With DFT (r2SCAN), we obtain for scandium indium aluminum nitride (Sc3InAl2N6) (C2) (-2% uniaxial deformation along [001]) a mean atomic volume of 11 Å³ per atom.
With PET-OMat-S (machine-learned potential), we obtain for intermetallic Fe3Co5 (Pmm2) (under biaxial strain of +1.6% in the (010) plane) a mean atomic volume of 11 Å³ per atom.